[r²SCAN] Pb6SSe3Te2 in Pmm2, #25, Sn_Pb (site 2 of 6), 1 in 12: lattice constant a = 4.410 Å, lattice constant b = 6.280 Å, lattice constant c = 13.32 Å, mean distance from the doped site to its 6 nearest neighbours = 3.100 Å, change in volume per atom = -0.268 %